{"compound": "La₂W₄Si₃GeC₂", "space_group": "I4mm", "method": "r2SCAN meta-GGA", "volume [Å³/atom]": 16.5}
{"compound": "RbK₂I₃", "space_group": "P-3m1", "method": "mBEEF", "volume [Å³/atom]": 47.6}